{"formula": "bare monoclinic HfO2(-111) slab", "case": "one impact of a neutral 25 eV N atom, incident along the normal, on a line that passes 0.80 Å from O 1.2 Å below the top and 1.59 Å from Hf 1.2 Å below the top, slab at 0 K, at the moment of the greatest force on the projectile", "xc": "r²SCAN", "remark": "not checked against measurements; one trajectory, not a mean", "potential energy (relative to the slab at rest and the projectile far away) [eV]": 9.19}
{"formula": "rearranged amorphous Si3N4 with NH2 and NH groups", "case": "one impact of a neutral 5 eV O atom, incident along the normal, aimed at a point 0.1 Å from the highest Si atom, on a line that passes 0.60 Å from H 0.7 Å above the top and 0.66 Å from N at the top, slab at 0 K, at the moment of the greatest force on the projectile", "xc": "RPBE on r2SCAN geometries", "remark": "not checked against measurements; one trajectory, not a mean; a learned potential made the glass", "potential energy (relative to the slab at rest and the projectile far away) [eV]": 1.95}